Calculated properties

formula  space group  functional  formation energy from the elements [eV per atom]
BiSb3S3  R-3m  r2SCAN+D3(BJ)  -0.27